Computed values

HfO8Ti3 (Cm), +2.25% shear deformation between [100] and [010] by SCAN → theoretical band gap Eg 3.35 eV
LaLuO3 (Pnma), uniaxial strain ε = +3% along [001] by LDA → theoretical band gap Eg 4.00 eV [experimental value: unstrained LaLuO3 (perovskite, Pnma): optical gap 5.6 eV]
Os4GeSi3 (R3), +3% biaxial strain in the (11-20) plane, other dimensions held by mBJ → theoretical band gap Eg 0.42 eV
CdPbSSe (R3m), (10-10) in-plane biaxial strain of +2% by PBEsol → theoretical band gap Eg 0.39 eV
CdGeMgO6Sn (R3), (0001) in-plane biaxial strain of +3% by GW (G₀W₀@PBE) → theoretical band gap Eg 2.73 eV
C8PbSi7 (Pm) by HSE06@PBE → theoretical band gap Eg 1.80 eV
In2N4ScY (Pmm2), uniaxial strain ε = +1.6% along [100] by GW (G₀W₀@PBE) → theoretical band gap Eg 1.84 eV
MoO3, two-dimensional structure, ε_biax = +1.2% in plane by PBEsol → theoretical band gap Eg 1.84 eV
Ge2InSbTe5 (P3m1) by HSE06 → theoretical band gap Eg 0.32 eV
GaIn3Se4 (P3m1), uniaxial strain ε = +2% along [11-20] by PBE+D3(BJ) → theoretical band gap Eg 0.23 eV
Ba2O6SnTi (P4/mmm), +4.5% equibiaxial strain in (001), other strain components zero by LDA → theoretical band gap Eg 1.25 eV
Hg6SSe3Te2 (P3m1) by r²SCAN → theoretical band gap Eg 0.00 eV